First-principles data

Q: What does r²SCAN give for ThPa<sub>4</sub>(001) surface (space group #129)?
A: The E<sub>vac</sub> − E<sub>F</sub> is 2.98 eV.

Q: What does GGA-PBE give for SrPt<sub>2</sub>Ge<sub>2</sub>(103) surface (space group #139)?
A: The E<sub>vac</sub> − E<sub>F</sub> is 3.68 eV.

Q: What does r²SCAN+rVV10 give for a (111) slab of blue gold (AuIn<sub>2</sub>)?
A: The E<sub>vac</sub> − E<sub>F</sub> is 4.19 eV.

Q: What does r²SCAN give for LaPt<sub>2</sub>Sn<sub>2</sub>(102) surface (space group #129)?
A: The E<sub>vac</sub> − E<sub>F</sub> is 4.03 eV.

Q: What does r²SCAN give for the (10-10) surface of Zr3Nb2Si3B (space group P63/mcm)?
A: The E<sub>vac</sub> − E<sub>F</sub> is 4.66 eV.

Q: What does GGA-PBE give for osmium monoboride(10-11) surface (space group #194)?
A: The E<sub>vac</sub> − E<sub>F</sub> is 5.00 eV.

Task: estimate the r²SCAN result for the (010) surface of Er2Pt (space group Pnma).
Answer: E<sub>vac</sub> − E<sub>F</sub> 3.23 eV

Q: What does r²SCAN give for the (110) surface of Mg2In (space group Cmcm)?
A: The E<sub>vac</sub> − E<sub>F</sub> is 3.76 eV.